DFT results

GGA-PBE run on Al1 N4 Na1 Si2 in I-4, tetragonal finished: D_calc = 3.174 g/cc, ⟨dNN⟩ = 1.840 Å, cell length a = 4.562 Å, cell length c = 8.153 Å, ⟨d⟩ from the Na site to its 4 NNs = 2.193 Å
GGA-PBE run on Al1 Cu2 Ru1 in R-3m, rhombohedral finished: atomic volume = 13.0 Å3/atom
GGA-PBE run on La1 Nb1 O8 Si2 in I-4m2, tetragonal, under biaxial strain of +0.75% in the (001) plane finished: atomic volume = 12.3 Å3/atom
CHGNet 0.3.0 (machine-learned potential) run on CuAu-ordered In0.5Ga0.5Sb finished: atomic volume = 33.2 Å3/atom